First-principles data

La3P2S (C2/m, #12) was studied in PBEsol, where its volume equals 26.0 Å³/atom.
Zr2Co2Ag (Immm, #71) (+0.75% (001) biaxial strain) was studied in PET-OMat-S (machine-learned potential), where its volume equals 16.7 Å³/atom.